DFT results

La3OsSbSiO2Br (P4/nmm) by r²SCAN+rVV10 => magnetic moment 0.00 μB per atom
tetragonal GdZr6WO16 (I422, No. 97) by HSEsol => magnetic moment 0.00 μB per atom
Ti2Fe2CoAl (P3m1) by r2SCAN => magnetic moment 0.00 μB per atom
monoclinic La2NSeF (P2_1/m, No. 11) by r2SCAN => magnetic moment 0.00 μB per atom
rhombohedral Li2Bi4Te (R-3m, No. 166) by r²SCAN+D4 => magnetic moment 0.00 μB per atom
monoclinic V2O3(SO4)2 (C2, No. 5) by r²SCAN+rVV10 => magnetic moment 0.00 μB per atom
triclinic Ca2MgTeO6 (P-1, No. 2) by HSE06 => magnetic moment 0.00 μB per atom
cubic Cs2Ta3IO12 (P4_332, No. 212) by r2SCAN => magnetic moment 0.00 μB per atom
rhombohedral KYMgSeS2 (R3m, No. 160) by r2SCAN => magnetic moment 0.00 μB per atom
Zr2Fe3Al (P63/mmc) by r2SCAN => magnetic moment 0.00 μB per atom
triclinic Al31Sn2Sb15As16 (P1, No. 1) by HSEsol => magnetic moment 0.00 μB per atom
rhombohedral Ba4Ag3Si20 (R3c, No. 161) by r2SCAN => magnetic moment 0.00 μB per atom
triclinic LiBa8Cu3(AsO4)7(SO4) (P1, No. 1) by r²SCAN+U (remark: the magnetic order is undecided) => magnetic moment 0.02 μB per atom
trigonal Ti5TaW3 (P31m, No. 157) by r2SCAN => magnetic moment 0.00 μB per atom
NiPd2Si3 (P21/c) by r2SCAN => magnetic moment 0.00 μB per atom
cubic Na3SbTe3 (P2_13, No. 198) by r²SCAN+rVV10 => magnetic moment 0.00 μB per atom
Ce2MgZr5N10 (Cm) by r2SCAN => magnetic moment 0.00 μB per atom
CoNi2Cu4 (R-3m) by r2SCAN (remark: the magnetic order is undecided) => magnetic moment 0.47 μB per atom
hexagonal Hf5In2B8 (P-6m2, No. 187) by PBEsol => magnetic moment 0.00 μB per atom
ZrTi4MoO13 (C2/m) by r²SCAN+rVV10 => magnetic moment 0.00 μB per atom
LaCu3Al2 (Cmmm) by r2SCAN => magnetic moment 0.00 μB per atom
trigonal TaPt27Au17B6 (P3m1, No. 156) by LDA => magnetic moment 0.00 μB per atom
tetragonal Hf2B2O7 (P4_12_12, No. 92) by r2SCAN => magnetic moment 0.00 μB per atom
Mg3ZnIn8S16 (P2/m) by r2SCAN => magnetic moment 0.00 μB per atom